r²SCAN run on rhombohedral Ga8As3Sb5 (No. 160) finished: energy of formation = -0.28 eV/atom
r²SCAN run on monoclinic Al4Cu2MoNb (No. 5) finished: volume = 14.6 Å³/atom